Calculated properties

[hybrid DFT (HSE06)] BeGeAs2 (I-42d), Se substituting for As, 1 in 20: theoretical largest gap near EF = 1.244 eV, theoretical energy gap between occupied and unoccupied states = 0.000 eV
[TM] BaPdIn (P213), (110) surface, 10.1 Å film: density of electronic states g(E) within roughly 0.2 eV on either side of the Fermi level = 0.694 states/eV per atom
[DFT-LDA] Y₂RuCo (Fm3̄m, no. 225), (110)-oriented surface, 14.1 Å thick layer: density of electronic states g(E) within roughly 0.2 eV on either side of the Fermi level = 0.955 states/eV per atom
[r²SCAN+D3(BJ)] Al₈C₃N₄ (R3̄m, no. 166), Br_C center (4-fold site), substituted fraction x = 1/9: density of electronic states g(E) within roughly 0.4 eV on either side of the Fermi level = 0.136 states/eV per atom
[DFT (PBEsol)] GaAl₂PSb₂ (Imm2, no. 44): me* = 0.18 m₀
[PET-MAD-S 1.6 (machine-learned potential)] Ba4MgIn (P4/mmm), (110) surface, 9.0 Å film: surface energy = 0.37 J/m²
[PET-MAD-S 1.6 (machine-learned potential)] Ba₄Ir₃RhSb₄F₄ (I4̄2m, no. 121): arithmetic mean of the Voigt and Reuss shear moduli = 25.75 GPa, Young's modulus (Voigt–Reuss–Hill average) = 67.20 GPa, ω_max(Γ) of the simulation cell = 281.6 cm⁻¹, energy relative to the composition-weighted average of BaRhSbF and BaIrSbF in their P4/nmm forms = -1.956 meV atom⁻¹, Poisson's ratio νH in the Hill approximation = 0.305, longitudinal wave speed cL in a polycrystal = 3.351 km/s
[DFT (r2SCAN)] Rb2Na2ThO4 (C2/m), neutral H interstitial, 27-atom cell: maximum host-atom displacement Δr_max = 0.445 Å
[r²SCAN+rVV10] RuCoGaSi (F4̄3m, no. 216): density of electronic states g(E) within roughly 0.4 eV on either side of the Fermi level = 0.436 states/eV per atom
[r²SCAN+D3(BJ)-ATM] TaW2MoSe8 (Cm), neutral W vacancy (site 1 of 2), 24-atom cell (remark: doubtful: the average over energy may be far from the value at the Fermi level itself, and can even change the other way): density of electronic states g(E) within roughly 0.4 eV on either side of the Fermi level = 0.365 states/eV per atom
[DFT (r2SCAN)] SrAcFeO₄ (I4mm, no. 107), Co_Fe center, substituted fraction x = 1/5: density of electronic states g(E) within roughly 0.4 eV on either side of the Fermi level = 0.069 states/eV per atom, near-EF spin polarization = -48.24 %, total magnetic moment per cell = 20 Bohr magnetons, highest spin moment of any atom = 3.940 Bohr magnetons
[HSE03] Sr₂SeBr₂, sheet (remark: doubtful: the step to a band edge, which was taken from another method's bands, may not hold here): theoretical largest gap near EF = 4.064 eV, theoretical energy gap between occupied and unoccupied states = 4.064 eV
[DFT (PBEsol)] Mg3BN3 (P63/mmc), Cr substituting for B, 1 in 8: substitution energy = 4.14 eV
[PET-MAD-S 1.6 (machine-learned potential)] Th₂Pd₂In (P4/mbm, no. 127): K0 = 106 GPa
[DFT (r2SCAN)] AgBiSF2 (Cmcm): volume = 19.7 Å³ per atom
[DFT (r2SCAN)] lithium thioantimonate (Li₃SbS₄) (I4̄2m, no. 121), P_Sb center, substituted fraction x = 1/8: unit-cell parameter a = 5.641 Å, lattice parameter c = 10.82 Å, average of the 4 shortest interatomic distances from the doping site = 2.059 Å, lattice volume change on a per-atom basis = -1.289 %
[hybrid DFT (HSE06)] Sc₃RuCo₂Sn₃ (P6̄2m, no. 189), (101̄0)-oriented surface, 12.8 Å thick layer: density of electronic states g(E) within roughly 0.2 eV on either side of the Fermi level = 0.274 states/eV per atom, near-EF spin polarization = 54.41 %, highest spin moment of any atom = 1.652 Bohr magnetons
[HSE12] MnAl₂Ge (Cmcm, no. 63), (001)-oriented surface, 3.9 Å thick layer: magnetization M = 0.83 μ_B/atom
[DFT (PBEsol)] A15 trimolybdenum silicide, Au_Si center, substituted fraction x = 1/8: substitution energy = 1.88 eV
[DFT (PBEsol)] La₄Zn₃Bi₈ (Fmm2, no. 42), neutral Va_Bi center (site 2 of 3), 30-atom supercell: theoretical energy gap between occupied and unoccupied states = 0.000 eV
[BEEF-vdW] In₃Ga₂P₄As (I4̄m2, no. 119): theoretical largest gap near EF = 0.625 eV, theoretical energy gap between occupied and unoccupied states = 0.625 eV
[PET-OMat-S (machine-learned potential)] SrAsH (P21/m): volume = 22.6 Å³ per atom
[DFT-LDA] La₂Cu₃Ga₄Ge (P4̄m2, no. 115), neutral Va_Cu center (4-fold site), 40 atoms per supercell, pure elements as reference (remark: doubtful: it includes the strain energy of another functional's geometry): E_form = 0.73 eV
[HSE12] HfMo₁₁Ge₄ (C2, no. 5), middle dopant pair: density of electronic states g(E) within roughly 0.4 eV on either side of the Fermi level = 0.365 states/eV per atom
[DFT (PBEsol)] AgZnPSO₃ (P1, no. 1): ρ = 4.299 g/cc, average distance from each atom to its closest neighbor = 1.803 Å, unit-cell parameter a = 5.034 Å, lattice parameter b = 5.107 Å, lattice parameter c = 5.596 Å, mean nearest-neighbor distance dNN(O) = 1.540 Å
[DFT (r2SCAN)] orthorhombic potassium niobium oxide, Cl_O center (5-fold site), substituted fraction x = 1/24: unit-cell parameter a = 4.237 Å, lattice parameter b = 5.618 Å, lattice parameter c = 5.618 Å, average of the 2 shortest interatomic distances from the doping site = 2.506 Å, lattice volume change on a per-atom basis = 2.748 %
[hybrid DFT (HSE06)] Au3TaSe3S (R3m): arithmetic mean of the Voigt and Reuss shear moduli = 17.45 GPa, Young's modulus (Voigt–Reuss–Hill average) = 44.29 GPa, energy relative to the composition-weighted average of Au₃TaSe₄ and Au₃TaS₄ in their P4̄3m forms = -2.878 meV atom⁻¹, Poisson's ratio νH in the Hill approximation = 0.269, longitudinal wave speed cL in a polycrystal = 2.675 km/s, polycrystalline transverse sound velocity = 1.503 km/s
[DFT (r2SCAN)] Sr₂Sn₂Bi (Cmmm, no. 65), (110)-oriented surface, 8.7 Å thick layer: average distance from each atom to its closest neighbor = 3.144 Å, geometric slab thickness excluding atomic radii = 6.943 Å, minimum interatomic distance = 2.800 Å
[rev-vdW-DF2] Hf₂PdP₂ (P6₃/mmc, no. 194): density of electronic states g(E) within roughly 0.2 eV on either side of the Fermi level = 0.169 states/eV per atom
[hybrid DFT (HSE06)] Mg3La3AuIn2 (P31m), neutral La vacancy, 27-atom cell, from the pure elements (remark: doubtful: it includes the strain energy of another functional's geometry): E_form = 3.40 eV
[MACE-MPA-0 (machine-learned potential)] Fe2Ge (I4/mmm), (101) surface, 11.3 Å film: surface energy = 1.78 J/m²
[DFT (PBEsol)] platinum silicide (PtSi), (101) film, thickness of about 8 Å, with substitution of the outermost Pt by Co: work function φ = 4.34 eV